Simulation summary

Within rev-vdW-DF2, the reaction 1/2 [RhCl(CO)2]2(g) + 1/4 Si2H6(g) → Rh(s) + 1/2 SiCl2(g) + 2 CO(g) + 3/4 H2(g) (remark: this method missed its lab check, putting depositions too far uphill) is found to have a Gibbs free energy change at 200 °C for gaseous reactants and products each at 1 bar of -0.26 eV and a Gibbs free energy change at 300 °C for gaseous reactants and products each at 1 bar of -0.60 eV. the reaction Ni(PF3)4(g) + SiH3N(CH3)2(g) → NiSi(s) + 4 PF3(g) + CH3NCH2(g) + 2 H2(g) was studied in optB88-vdW//rev-vdW-DF2 (remark: this method missed its lab check, putting depositions too far uphill), where its Gibbs free energy change at 200 °C for gaseous reactants and products each at 1 bar equals -1.60 eV, its Gibbs free energy change at 300 °C for gaseous reactants and products each at 1 bar equals -2.31 eV and its Gibbs free energy change at 400 °C for gaseous reactants and products each at 1 bar equals -3.02 eV. the reaction 2 RuH2(PF3)4(g) + 3 SiHCl3(g) + H2(g) → Ru2Si3(s) + 8 PF3(g) + 9 HCl(g) was studied in optB88-vdW//rev-vdW-DF2 (remark: this method missed its lab check, putting depositions too far uphill), where its Gibbs free energy change at 200 °C for gaseous reactants and products each at 1 bar equals 0.22 eV.